Simulation summary

Compound; Case; Theory; Remark; Spectral weight of the band crossing EF after unfolding [%]; In character of the band at the Fermi surface [%]; Replaced-atom character of the undoped band at the Fermi surface [%]
crystalline Si₃Ge (P-4m2) with 7.5×10²⁰ cm⁻³ of In impurities at 2.08% Si-site occupancy; ordered alloy, periodic array of neutral dopants, site beside 2 Si and 2 Ge, at the undoped r2SCAN lattice, site symmetry mm2, no spin-orbit coupling; LAK on r2SCAN geometries; "not checked against measurements; another form is close in energy, and other methods may prefer it"; 68; 9.7; 1.4
crystalline SiGe (F-43m) containing 6.25 In_Si impurities per hundred Si sites (1.5×10²¹ cm⁻³); ordered alloy, neutral dopants in a periodic supercell, undoped r2SCAN lattice parameters, without SOC; TASK on r2SCAN geometries; not checked against measurements; 68; 9.6; 2.5